non-crystalline In-Zn oxide of metal composition In:Zn = 2:1, mean spectrum of 8 random O atoms, undefected host, quenched structure no. 8, broadening width 1 eV, energies corrected to reproduce the experimental peak in ZnO by r2SCAN with half a core hole (remark: not checked against measurements; a learned potential made the glass) -> peak absorption cross section at the oxygen K edge (1st peak out of 2) 0.84 Mb, maximum cross-section σ_max of O K-edge absorption peak 2 of 2 0.93 Mb
Ga2O3 in the amorphous state, O atom (neighbours Ga at 1.84 Å (which has 4 O), Ga at 1.94 Å (6 O), Ga at 2.02 Å (6 O), Ga at 2.22 Å (5 O)), undefected host, quenched structure no. 8, broadening width 1 eV, energies corrected to reproduce the experimental peak in ZnO by r2SCAN with a full core hole (remark: not checked against measurements; a learned potential made the glass) -> peak absorption cross section at the oxygen K edge (1st peak out of 3) 1.48 Mb, maximum cross-section σ_max of O K-edge absorption peak 2 of 3 0.72 Mb, O K-edge absorption cross section at the 3rd of 3 peaks 0.83 Mb
amorphous In-Zn oxide (In:Zn = 5:1), O atom (neighbours In at 2.00 Å (which has 4 O), In at 2.03 Å (5 O), In at 2.19 Å (5 O); 3.04 Å from the defect) at an O vacancy (charge +2; the missing O was bonded to 1 In and 2 Zn; nearest metals In at 2.4 Å, Zn at 2.4 Å, Zn at 2.7 Å, In at 3.6 Å and In at 3.7 Å), 1 eV broadening, energy scale calibrated to ZnO's measured peak by r2SCAN with half a core hole (remark: not checked against measurements; a learned potential made the glass) -> peak absorption cross section at the oxygen K edge (1st peak out of 4) 0.91 Mb, maximum cross-section σ_max of O K-edge absorption peak 2 of 4 0.68 Mb, O K-edge absorption cross section at the 3rd of 4 peaks 0.65 Mb, O K-edge NEXAFS peak height (absolute cross section, 4th of 4 peaks) 0.46 Mb
amorphous oxide with a metal composition of In:Ga:Zn = 2:3:1, O atom (neighbours In at 2.05 Å (which has 5 O), In at 2.08 Å (6 O), In at 2.13 Å (6 O)), undefected host, quenched structure no. 5, broadening width 1 eV, energies corrected to reproduce the experimental peak in ZnO by r2SCAN with half a core hole (remark: not checked against measurements; a learned potential made the glass) -> peak absorption cross section at the oxygen K edge (1st peak out of 2) 1.09 Mb, maximum cross-section σ_max of O K-edge absorption peak 2 of 2 1.06 Mb
amorphous oxide with a metal composition of In:Ga:Zn = 2:1:1, O atom (neighbours Zn at 1.87 Å (which has 4 O), Ga at 1.95 Å (5 O), Zn at 2.07 Å (4 O), In at 2.28 Å (5 O); 2.17 Å from the defect) at an O vacancy (charge +2; the missing O was bonded to 1 In, 1 Ga and 2 Zn; nearest metals Zn at 1.9 Å, Ga at 2.0 Å, In at 2.0 Å, Zn at 2.7 Å and Zn at 3.7 Å), 1 eV line broadening, absolute energy scale set by the measured peak of ZnO by r2SCAN with half a core hole (remark: not checked against measurements; a learned potential made the glass; includes a lasting rearrangement of the glass) -> peak absorption cross section at the oxygen K edge (1st peak out of 3) 1.19 Mb, maximum cross-section σ_max of O K-edge absorption peak 2 of 3 0.61 Mb, O K-edge absorption cross section at the 3rd of 3 peaks 0.52 Mb
InGaZnO4 (amorphous, low density, 5.24 g/cm³), O atom (neighbours Zn at 2.07 Å (which has 4 O), Zn at 2.07 Å (4 O), In at 2.09 Å (4 O), In at 2.21 Å (5 O); 2.73 Å from the defect) at an O vacancy (charge +2; the missing O was bonded to 2 In, 1 Ga and 1 Zn; nearest metals Zn at 1.9 Å, Ga at 2.0 Å, In at 2.3 Å, In at 3.1 Å and In at 3.6 Å), 1 eV line broadening, absolute energy scale set by the measured peak of ZnO by r2SCAN with a full core hole (remark: not checked against measurements; a learned potential made the glass; includes a lasting rearrangement of the glass) -> peak absorption cross section at the oxygen K edge (1st peak out of 4) 1.03 Mb, maximum cross-section σ_max of O K-edge absorption peak 2 of 4 0.53 Mb, O K-edge absorption cross section at the 3rd of 4 peaks 0.57 Mb, O K-edge NEXAFS peak height (absolute cross section, 4th of 4 peaks) 0.51 Mb
amorphous In-Zn oxide (In:Zn = 1:2), O atom (neighbours Zn at 1.91 Å (which has 4 O), Zn at 1.93 Å (4 O), In at 2.15 Å (5 O); 3.14 Å from the defect) at an O vacancy (charge +2; the missing O was bonded to 1 In and 3 Zn; nearest metals Zn at 2.5 Å, In at 2.8 Å, Zn at 2.9 Å, Zn at 3.0 Å and Zn at 3.1 Å), 1 eV broadening, energy scale calibrated to ZnO's measured peak by LAK with a full core hole on r2SCAN geometries (remark: not checked against measurements; a learned potential made the glass) -> peak absorption cross section at the oxygen K edge (1st peak out of 3) 0.84 Mb, maximum cross-section σ_max of O K-edge absorption peak 2 of 3 0.50 Mb, O K-edge absorption cross section at the 3rd of 3 peaks 0.53 Mb
amorphous oxide with a metal composition of In:Ga:Zn = 1:3:6, O atom (of a hydroxyl; neighbours Ga at 1.89 Å (which has 4 O), Zn at 2.10 Å (5 O), Zn at 2.21 Å (4 O); H at 0.977 Å; 0.98 Å from the defect) at interstitial H (charge +1; as a hydroxyl; nearest metals Zn at 2.3 Å, Ga at 2.5 Å, Ga at 2.6 Å, Zn at 2.7 Å and Ga at 3.1 Å), 1 eV line broadening, absolute energy scale set by the measured peak of ZnO by LAK with a full core hole on r2SCAN geometries (remark: not checked against measurements; a learned potential made the glass) -> O K-edge peak absorption cross section (single peak) 1.60 Mb